DFT results

[GGA-PBE] 4H-ZnS (P63mc), (11-20) surface, 7.7 Å film: ionization energy = 6.19 eV; vs experiment: ZnS (phase not stated): ionisation energy = 7.5 eV
[BLYP] InAl2N3 (P3m1), (11-20) surface, 9.8 Å film: ionization energy = 5.04 eV
[GGA-PBEsol] (11-20)-oriented Si3Ge2Sn surface (P3m1), H-passivated thin film, t = 6.0 Å: ionization energy = 4.72 eV
[GGA-PBEsol] (111)-oriented Ge surface, H-passivated thin film, t = 16.6 Å: ionization energy = 4.36 eV
[DFT-LDA] barium copper phosphide (BaCuP) (P63/mmc), (11-20) facet, t_film = 8.2 Å: ionization energy = 3.09 eV
[PBE+D3(BJ)] indium telluride (InTe) (P-6m2), free-standing 2D crystal, 1-layer: ionization energy = 5.47 eV
[GGA-PBEsol] Sr-Mg-Bi compound SrMg2Bi2 (P-3m1), (11-20) facet, t_film = 4.8 Å: ionization energy = 4.43 eV
[GGA-PBEsol] Mg3Zn2O5 (I4/mmm), (110) surface, 8.5 Å film: ionization energy = 4.95 eV